{"compound": "Ag16HgZn7Si8Se32", "space_group": "I-4", "method": "r2SCANh", "density ρ [g/cm3]": 5.48, "energy above the convex hull of competing phases [meV/atom]": 1}
{"compound": "HfAuGa", "space_group": "P-6m2", "method": "r²SCAN", "density ρ [g/cm3]": 13.60, "energy above the convex hull of competing phases [meV/atom]": 12, "cohesion energy [eV per atom]": 4.78, "D(E_F) [per eV per atom]": 0.29}
{"compound": "orthorhombic Sc₂TaN₃", "space_group": "Pnma", "method": "r2SCAN+rVV10", "density ρ [g/cm3]": 8.00, "energy above the convex hull of competing phases [meV/atom]": 85, "cohesion energy [eV per atom]": 7.14, "D(E_F) [per eV per atom]": 0.25}
{"compound": "monoclinic Li₃Al₂CrO₆", "space_group": "C2/m", "method": "r²SCAN", "density ρ [g/cm3]": 3.73, "energy above the convex hull of competing phases [meV/atom]": 8, "cohesion energy [eV per atom]": 5.48}
{"compound": "monoclinic Sr₁₆Co₇Nb₈SbO₄₈", "space_group": "C2/m", "method": "r2SCAN+U", "density ρ [g/cm3]": 5.71, "energy above the convex hull of competing phases [meV/atom]": 3, "D(E_F) [per eV per atom]": 0.04}
{"compound": "orthorhombic TaNbV", "space_group": "Fmm2", "method": "r²SCAN", "density ρ [g/cm3]": 10.72, "energy above the convex hull of competing phases [meV/atom]": 107, "cohesion energy [eV per atom]": 6.32, "D(E_F) [per eV per atom]": 1.02}
{"compound": "trigonal Sc₃ZnGa₂", "space_group": "P-3m1", "method": "r²SCAN", "density ρ [g/cm3]": 5.08, "energy above the convex hull of competing phases [meV/atom]": 22, "cohesion energy [eV per atom]": 3.79, "D(E_F) [per eV per atom]": 0.52}
{"compound": "orthorhombic Hf₂TaC₃", "space_group": "Pnma", "method": "r²SCAN", "density ρ [g/cm3]": 13.29, "energy above the convex hull of competing phases [meV/atom]": 9, "cohesion energy [eV per atom]": 8.24, "D(E_F) [per eV per atom]": 0.22}
{"compound": "rhombohedral Sc₆WO₁₂", "space_group": "R-3", "method": "r²SCAN", "density ρ [g/cm3]": 4.98, "energy above the convex hull of competing phases [meV/atom]": -10, "cohesion energy [eV per atom]": 7.05}
{"compound": "orthorhombic Ni₃Pt₂", "space_group": "Cmmm", "method": "r²SCAN", "density ρ [g/cm3]": 14.87, "energy above the convex hull of competing phases [meV/atom]": 9, "cohesion energy [eV per atom]": 5.17, "D(E_F) [per eV per atom]": 1.13}
{"compound": "SrCuScSe3", "space_group": "Cmcm", "method": "r²SCAN", "density ρ [g/cm3]": 5.28, "energy above the convex hull of competing phases [meV/atom]": -29, "cohesion energy [eV per atom]": 4.58}
{"compound": "cubic Sr₃Rh₄Ga₄", "space_group": "I-43m", "method": "r²SCAN", "density ρ [g/cm3]": 6.82, "energy above the convex hull of competing phases [meV/atom]": 29, "cohesion energy [eV per atom]": 4.20, "D(E_F) [per eV per atom]": 0.45}
{"compound": "orthorhombic Ag₃Al", "space_group": "Pmmn", "lab value": "Ag3Al (Mn type (cP20), P4332): density = 8.7 g/cm³", "method": "r²SCAN", "density ρ [g/cm3]": 8.75, "energy above the convex hull of competing phases [meV/atom]": 29, "cohesion energy [eV per atom]": 3.08, "D(E_F) [per eV per atom]": 0.30}
{"compound": "orthorhombic Sr₁₁Cu₁₂MgSc₁₂Se₃₆", "space_group": "Imm2", "method": "r²SCAN", "density ρ [g/cm3]": 5.24, "energy above the convex hull of competing phases [meV/atom]": 12, "cohesion energy [eV per atom]": 4.53}
{"compound": "orthorhombic Pt₃Cu₄Zn", "space_group": "Immm", "method": "r²SCAN", "density ρ [g/cm3]": 14.23, "energy above the convex hull of competing phases [meV/atom]": 25, "cohesion energy [eV per atom]": 4.52, "D(E_F) [per eV per atom]": 0.33}
{"compound": "MgAgSb", "space_group": "I-4c2", "method": "r2SCAN+rVV10", "density ρ [g/cm3]": 6.36, "energy above the convex hull of competing phases [meV/atom]": 19, "cohesion energy [eV per atom]": 2.84}
{"compound": "monoclinic InSbSe", "space_group": "C2/m", "method": "r2SCAN+rVV10", "density ρ [g/cm3]": 5.61, "energy above the convex hull of competing phases [meV/atom]": 42, "cohesion energy [eV per atom]": 3.13}
{"compound": "CaPdCu", "space_group": "Pnma", "method": "r2SCAN+rVV10", "density ρ [g/cm3]": 6.21, "cohesion energy [eV per atom]": 3.99, "D(E_F) [per eV per atom]": 0.331}
{"compound": "FeZr23N12", "space_group": "Pmm2", "method": "r²SCAN", "density ρ [g/cm3]": 6.72, "energy above the convex hull of competing phases [meV/atom]": 76, "cohesion energy [eV per atom]": 6.66, "D(E_F) [per eV per atom]": 0.42}
{"compound": "monoclinic Hf₄NiGe₄", "space_group": "C2/m", "method": "r²SCAN", "density ρ [g/cm3]": 11.44, "energy above the convex hull of competing phases [meV/atom]": 43, "cohesion energy [eV per atom]": 5.75, "D(E_F) [per eV per atom]": 0.48}
{"compound": "La4N3F", "space_group": "Cmmm", "method": "r2SCAN+rVV10", "density ρ [g/cm3]": 7.08, "energy above the convex hull of competing phases [meV/atom]": 17, "cohesion energy [eV per atom]": 6.02, "D(E_F) [per eV per atom]": 0.32}
{"compound": "Ta6Nb3Te2S3", "space_group": "P21/m", "method": "r²SCAN", "density ρ [g/cm3]": 10.67, "energy above the convex hull of competing phases [meV/atom]": 10, "cohesion energy [eV per atom]": 6.36, "D(E_F) [per eV per atom]": 0.46}
{"compound": "tetragonal LaNi₂Ge₃", "space_group": "I4/mmm", "method": "r²SCAN", "density ρ [g/cm3]": 7.48, "energy above the convex hull of competing phases [meV/atom]": 62, "cohesion energy [eV per atom]": 4.71, "D(E_F) [per eV per atom]": 0.51}
{"compound": "zinc-blende ZnS", "space_group": "F-43m", "lab value": "density = 4.1 g/cm³ (zinc blende, average for mineral), cohesive energy = 3.17 eV per atom (sphalerite)", "method": "r²SCAN", "density ρ [g/cm3]": 4.14, "energy above the convex hull of competing phases [meV/atom]": -599, "cohesion energy [eV per atom]": 3.19}
{"compound": "orthorhombic Pd₃Sn₂Sb", "space_group": "Cmcm", "method": "r2SCAN+rVV10", "density ρ [g/cm3]": 9.40, "energy above the convex hull of competing phases [meV/atom]": 5, "cohesion energy [eV per atom]": 4.34, "D(E_F) [per eV per atom]": 0.48}
{"compound": "orthorhombic Mg₁₁Rh₄In₉", "space_group": "Cmmm", "method": "r²SCAN", "density ρ [g/cm3]": 5.95, "energy above the convex hull of competing phases [meV/atom]": 32, "cohesion energy [eV per atom]": 2.89, "D(E_F) [per eV per atom]": 0.38}
{"compound": "cubic strontium zirconium oxide", "lab value": "density = 5.48 g/cm³ (cubic, theoretical (X-ray) density)", "method": "r2SCAN+rVV10", "density ρ [g/cm3]": 5.32, "energy above the convex hull of competing phases [meV/atom]": 54, "cohesion energy [eV per atom]": 6.89}
{"compound": "cubic Bi₃ScO₆", "space_group": "Ia-3", "method": "r²SCAN", "density ρ [g/cm3]": 8.10, "energy above the convex hull of competing phases [meV/atom]": 123, "cohesion energy [eV per atom]": 4.60}
{"compound": "monoclinic CsK₄Bi₄", "space_group": "C2/m", "method": "r2SCAN+rVV10", "density ρ [g/cm3]": 4.84, "energy above the convex hull of competing phases [meV/atom]": 20, "cohesion energy [eV per atom]": 2.11, "D(E_F) [per eV per atom]": 0.30}
{"compound": "orthorhombic Sm₂PdO₄", "space_group": "Cmce", "method": "r²SCAN", "density ρ [g/cm3]": 8.01, "energy above the convex hull of competing phases [meV/atom]": 17}
{"compound": "trigonal Ti₆CN", "space_group": "P-31c", "method": "r²SCAN", "density ρ [g/cm3]": 4.61, "energy above the convex hull of competing phases [meV/atom]": 58, "cohesion energy [eV per atom]": 5.84, "D(E_F) [per eV per atom]": 0.75}
{"compound": "trigonal Sb₃Te₂S", "space_group": "P-3m1", "method": "r2SCAN+rVV10", "density ρ [g/cm3]": 5.96, "energy above the convex hull of competing phases [meV/atom]": 10, "cohesion energy [eV per atom]": 2.90, "D(E_F) [per eV per atom]": 0.00}